Simulation summary

Task: estimate the optB88-vdW result for the Pd1 Y3 Zn2 (110) surface (space group P4/mmm, no. 123) (9.9 Å film).
Answer: electron work function 3.52 eV

Q: What does GGA-PBEsol give for the Au1 Ca2 Sr1 (110) surface (space group P4mm, no. 99) (5.3 Å film)?
A: The electron work function is 2.66 eV.

Task: estimate the vdW-DF-C09 result for the (100) surface of SrPd2InSn (space group P4/nmm) (9.3 Å film).
Answer: electron work function 3.53 eV

Q: What does optB86b-vdW give for the Al3 Mn2 Ni1 (101) surface (space group P4/mmm, no. 123) (8.0 Å film)?
A: The electron work function is 4.23 eV.

Q: What does r2SCAN meta-GGA give for the Pd2 Te1 (001) surface (space group I4/mmm, no. 139) (12.3 Å film)?
A: The electron work function is 4.33 eV.

Task: estimate the SOGGA result for the Pt2 Th1 (001) surface (space group I4/mmm, no. 139) (7.2 Å film).
Answer: electron work function 3.50 eV

Q: What does HSE06 hybrid DFT give for the B1 C1 U1 (100) surface (space group Cmcm, no. 63) (9.0 Å film)?
A: The electron work function is 3.35 eV.

Measurements on Mo1 Si2 (I4/mmm) find a work function of 4.5 eV.
Q: What does r2SCAN meta-GGA give for the Mo1 Si2 (001) surface (space group Pnma, no. 62) (12.5 Å film)?
A: The electron work function is 3.69 eV.

Q: What does HSE06 hybrid DFT give for the Pt1 Te2 Ti6 (10-10) surface (space group P-62m, no. 189) (18.7 Å film)?
A: The electron work function is 3.83 eV.

Q: What does r2SCAN meta-GGA give for the Au2 N1 Sr4 (100) surface (space group I4/mmm, no. 139) (7.6 Å film)?
A: The electron work function is 2.53 eV.

Q: What does GGA-PBEsol give for the Cu1 Ir8 (110) surface (space group I4/mmm, no. 139) (5.7 Å film)?
A: The electron work function is 5.54 eV.

Task: estimate the r2SCAN meta-GGA result for the Co1 In1 Sc3 (10-10) surface (space group P63/mmc, no. 194) (17.7 Å film).
Answer: electron work function 3.38 eV

Task: estimate the GGA-PBEsol result for the N5 Ti1 V1 Zr3 (010) surface (space group Imm2, no. 44) (6.7 Å film) (remark: not the ground state).
Answer: electron work function 2.66 eV

Task: estimate the HSEsol result for a (001)-oriented film of In2 Ir1 Sr1 (about 8 Å thick, with Ga for the outermost In) (remark: doubtful: this k-mesh is coarse for a metal).
Answer: electron work function 3.71 eV

Q: What does HSE06 hybrid DFT give for the Cu1 Pd1 Sc1 Sn1 (110) surface (space group F-43m, no. 216) (6.8 Å film)?
A: The electron work function is 4.17 eV.

Task: estimate the r2SCAN meta-GGA result for the C2 Se1 Sn1 Ti4 (11-20) surface (space group P-6m2, no. 187) (6.4 Å film).
Answer: electron work function 3.81 eV

Task: estimate the HSE06 hybrid DFT result for a (10-11)-oriented film of Mo1 Ta6 (about 8 Å thick ({653} on the underlying cubic axes), with Hf for the outermost Ta).
Answer: electron work function 3.59 eV

Task: estimate the optB88-vdW result for the Mo2 N3 (010) surface (space group Cm, no. 8) (17.1 Å film) (remark: doubtful).
Answer: electron work function 4.46 eV

Q: What does DFT-LDA give for a (010) film of RuCuO4 (about 9 Å thick ({100} on the underlying tetragonal axes), with S for the outermost O)?
A: The electron work function is 6.11 eV.

Q: What does r2SCAN meta-GGA give for a (10-10)-oriented film of Au1 Cu5 (about 12 Å thick ({11-20} on the underlying hexagonal axes), with Ag for the outermost Cu)?
A: The electron work function is 4.18 eV.

Task: estimate the r2SCAN meta-GGA result for the Mg2 Pd4 Sn3 (110) surface (space group C2/m, no. 12) (7.8 Å film).
Answer: electron work function 3.90 eV

Task: estimate the HSE06 hybrid DFT result for the N2 Nb1 Y1 (010) surface (space group Pnma, no. 62) (4.9 Å film).
Answer: electron work function 3.39 eV

Q: What does MGGAC give for the Al1 Cu1 Nb1 Ni1 (110) surface (space group F-43m, no. 216) (10.6 Å film)?
A: The electron work function is 4.75 eV.

Q: What does r2SCAN meta-GGA give for the (110) surface of Au3InSb2 (space group I4/mmm) (8.4 Å film)?
A: The electron work function is 4.40 eV.